With DFT-r2SCAN, we obtain for lithium replacing gallium in beta-Ga2O3 (on the Ga site with 6 O neighbours at a mean 2.00 Å, net spin 1 μB at charge -1 and 0 μB at charge -2, in a metastable form at charge -1) (remark: this method missed its lab check) a transition level above valence band (-1/-2) of 0.78 eV and a transition level below conduction band (-1/-2) of 2.24 eV.
With DD-r2SCAN, we obtain for vanadium replacing silicon in β-Si3N4 (space group P6_3/m) (net spin 2 μB at charge -1 and 3 μB at charge -2) a transition level above valence band (-1/-2) of 5.58 eV and a transition level below conduction band (-1/-2) of 1.37 eV.
With DFT-r2SCAN, we obtain for O at an interstitial site in amorphous In-Ga oxide (In:Ga = 3:1 at. ratio) (at a site where it rests at charge 0 as a peroxide ion, with O bonded to In at 2.09 Å, In at 2.23 Å, and O bonded to In at 2.20 Å, In at 2.22 Å) (remark: a learned potential made the glass; not checked against measurements, and a related check on crystals missed; one site in one model) a transition level above valence band (0/-2) of 0.85 eV.
With DFT-r2SCAN, we obtain for Ga on Si's site next to Ga on Si's site in diamond cubic Si (space group Fd-3m) (in its lowest form at each charge) (remark: the pair may not be bound) a transition level above valence band (-1/-2) of 0.68 eV, a pressure coefficient of the transition level's height above the valence band (-1/-2) of -5 meV/GPa and a pressure coefficient of the transition level's depth below the conduction band (-1/-2) of -13 meV/GPa.